First-principles data

## LiUF<sub>5</sub> (I4<sub>1</sub>/a)
r²SCAN+U results
magnetic moment: 0.3 μB per atom

## Pu<sub>2</sub>Br<sub>3</sub>Cl (C2/m)
r²SCAN+rVV10 results
magnetic moment: 2.0 μB per atom

## Ag<sub>2</sub>Cr<sub>2</sub>SiS<sub>6</sub> (C2/m)
r²SCAN results
magnetic moment: 0.0 μB per atom

## Cs<sub>3</sub>Ca<sub>4</sub>F<sub>12</sub> (Im-3m)
r²SCAN results
magnetic moment: 0.1 μB per atom

## NiMoO4 (P21/c)
r²SCAN+U results
magnetic moment: 0.0 μB per atom

## Sr<sub>4</sub>Ag (I4/m)
r²SCAN results
magnetic moment: 0.0 μB per atom

## KCuOsBr<sub>6</sub> (P312)
r²SCAN+rVV10 results
magnetic moment: 0.2 μB per atom

## PbCo(SO<sub>4</sub>)<sub>2</sub> (C2/m)
r²SCAN+U results
magnetic moment: 0.0 μB per atom

## Ca6Cr2N6H (R-3)
r²SCAN results
magnetic moment: 0.0 μB per atom

## TaV<sub>2</sub>Al (P4/mmm)
r²SCAN results
magnetic moment: 0.0 μB per atom

## TaV<sub>6</sub>Ru<sub>5</sub> (Immm)
r²SCAN results
magnetic moment: 0.2 μB per atom

## monoclinic Tl₃Ba₂US₆ (C2/m, #12)
r²SCAN+rVV10 results
magnetic moment: 0.0 μB per atom